Formula; Method; Remark; Density ρ of the insulating film [g/cm3]; Electronic contribution to the insulator's dielectric constant
amorphous Be0.9Si0.1O1.1/GaN interface; r2SCAN; a learned potential made the glass; 2.351; 2.562
amorphous P2O5/3C-SiC interface; r2SCAN; "a learned potential made the glass; this method failed its lab check"; 1.923; 1.993